Calculated properties

We ran LDA on a TiCoP(001) slab (space group Pnma) (film thickness 6.8 Å) and found that its work function is 3.95 eV.
We ran HSE06 on an Y2Au2Pb(100) slab (space group P42/mnm) (film thickness 11.9 Å) and found that its density of states within about 0.4 eV of the Fermi level is 0.463 states/eV per atom.
When a neutral Au interstitial (Au_i) in Fr4AuCl3 (space group Cmmm) (supercell size: 32 atoms) is calculated with RS-DDH (remark: doubtful), the calculated widest gap near the Fermi level is 2.136 eV.
We ran PBEsol on Ti2MnPd9 (space group P4/mmm) and found that its density of states within about 0.4 eV of the Fermi level is 0.562 states/eV per atom, its spin polarisation near the Fermi level is 13.74 % and its largest spin moment on one atom is 3.960 μB.
We ran HSE06 on a neutral Ta monovacancy (V_Ta) (13-fold site) in a sheet of Ta2Se (supercell size: 54 atoms) (remark: doubtful) and found that its work function is 3.83 eV.
When a neutral Pd-on-Sn antisite (site 2 of 2) in Pd12Sn3Bi (space group P4/mmm) (32-atom cell, from the pure elements) is calculated with PBEsol, the formation energy is 2.16 eV.
We ran optPBE-vdW on the (110) surface of Cs2KIrF6 (space group Fm-3m) (9.6 Å film) and found that its ionization energy is 3.93 eV.
We ran PET-OMat-S (machine-learned potential) on BaAuGa2 (space group R-3m) and found that its lowest optical phonon at the zone centre (negative if imaginary) is 48.75 cm⁻¹.
We ran BEEF-vdW on a substitutional Ti impurity at the Ca site (Ti_Ca) (20-fold site) in CaNi2Ga (space group C2/m) (1 in every 9 substituted) and found that its density of states within about 0.4 eV of the Fermi level is 0.596 states/eV per atom, its spin polarisation near the Fermi level is 8.14 %, its net spin moment of the cell is 1.331 μB and its largest spin moment on one atom is 0.992 μB.
We ran PBEsol on Al5As2Sb3 (space group R3m) (remark: without LO-TO splitting) and found that its highest zone-center phonon frequency is 360 cm-1.
When the (11-20) surface of YNi4GaAl2 (space group R-3m) (8.0 Å film) is calculated with HSE06, the work function is 4.30 eV.
When neutral H in an interstitial position (H_i) in Hf3ZrS7Te (space group Pm) (24-atom cell, μi = μi(pure element)) is calculated with PET-OMAD-S (machine-learned potential) (remark: doubtful: it includes the strain energy of another functional's geometry), the formation energy is 0.53 eV.